Simulation summary

formula; system; method; remark; result
single K adatom on free-standing monolayer h-BN containing a B monovacancy with its 3 edge atoms substituted by O; at the transition state for passing through; r2SCAN+rVV10; -; "shortest K-N distance 2.72 Å; deformation energy of the sheet 4.85 eV"
a free-standing (001) film of 6 cation layers cut from monoclinic (P21/c) ZrO2; with 1 × (O replaced by 2 F) on each face per 27 Å² cell; r2SCAN+rVV10; "the same calculation in HSE06 missed its lab check; the k-mesh can miss a band edge"; ionisation energy (from the bulk band edge, mean of both faces) 7.71 eV